Simulation summary

Q: What does r2SCAN give for orthorhombic Ti6InSb in Amm2?
A: The magnetization M is 0.0 Bohr magnetons per atom.

Task: estimate the r2SCAN result for hexagonal Zr2Ta3Ir in P63/mmc.
Answer: small-sphere absorption in water over the 400–700 nm range 14 μm²/μm³ and small-sphere absorption in water over the 700–1350 nm range 3.4 μm²/μm³

Q: What does r2SCAN give for Ti5Ta2Nb2 in P-1?
A: The tantalum electric field gradient (V_zz) is 9.13 ×10²¹ V/m², the η_Q(Ta) is 0.07, the Ta NQCC (absolute value) is 700 MHz, the highest NQR transition frequency for Ta is 150 MHz, the niobium electric field gradient (V_zz) is 3.06 ×10²¹ V/m² and the η_Q(Nb) is 0.72.

Q: What does r2SCAN give for LaPt4Si in Cmcm?
A: The theoretical band-gap energy is 0.0 eV.

Q: What does r2SCAN give for hexagonal Na3Ca3InP4 in P63mc?
A: The sodium electric field gradient (V_zz) is 1.31 ×10²¹ V/m², the η_Q(Na) is 0.93, the Na NQCC (absolute value) is 3.28 MHz, the highest NQR transition frequency for Na is 1.86 MHz, the calcium electric field gradient (V_zz) is 0.76 ×10²¹ V/m² and the η_Q(Ca) is 0.60.

Q: What does r2SCAN give for monoclinic CsPt2B2 in C2/m?
A: The cesium electric field gradient (V_zz) is -22.5 ×10²¹ V/m², the η_Q(Cs) is 0.01, the Cs NQCC (absolute value) is 1.87 MHz, the highest NQR transition frequency for Cs is 0.400 MHz, the boron electric field gradient (V_zz) is 2.52 ×10²¹ V/m² and the η_Q(B) is 0.31.

Task: estimate the r2SCAN result for BaNi2As4 in Fddd.
Answer: mean Bader basin volume V_Bader of Ba 26.3 Å³, mean Bader basin volume V_Bader of Ni 14.7 Å³ and mean Bader basin volume V_Bader of As 22.6 Å³

Task: estimate the r2SCAN result for kuznetsovite (Hg3(AsO4)Cl).
Answer: O 2p orbital occupancy per atom 5.1, VBM-referenced center of mass of the occupied O 2p partial DOS -2.75 eV, Cl 3p orbital occupancy per atom 5.7 and VBM-referenced center of mass of the occupied Cl 3p partial DOS -1.32 eV